First-principles data

Compound & System & Method & Remark & Result \\
\hline
Cu(111) (clean surface) & Ge atom (in Br2Ge; bonded to 2 Br, and to 3 Cu of the surface) of reacted GeBr4 (split into Br2Ge (on Cu) and 2 × Br (on Cu)), surface coverage 1.14 nm⁻² & RPBE ΔSCF on r2SCAN+rVV10 geometries & not checked against measurements; a 3p hole stands in for the 3d one; other products may be lower & core-level Ge 3d5/2 binding-energy shift (relative to Ge bonded to 4 Br in gaseous GeBr4, after adding the adsorbate-free surface's work function) -4.35 eV \\
α-cristobalite SiO2(101) with 4.9 single silanols per nm² & Ge atom (in GeH2; bonded to 2 H, and to O and Si of the surface) of reacted GeH2 (turned into GeH3O (with OH from the slab, on Si)), coverage 0.61 per nm² & PBEsol ΔSCF on r2SCAN+rVV10 geometries & not checked against measurements; a 3p hole stands in for the 3d one; other products may be lower & core-level Ge 3d5/2 binding-energy shift (relative to Ge bonded to 2 H in gaseous GeH2) -1.26 eV \\
Co(0001) (clean surface) & Ge atom (in GeH; bonded to H, and to 3 Co of the surface) of reacted GeH4 (split into GeH (on Co) and 3 × H (on Co)), surface coverage 1.19 nm⁻² & RPBE ΔSCF on r2SCAN+rVV10 geometries & not checked against measurements; a 3p hole stands in for the 3d one; other products may be lower & core-level Ge 3d5/2 binding-energy shift (relative to Ge bonded to 4 H in gaseous GeH4, after adding the adsorbate-free surface's work function) -3.04 eV \\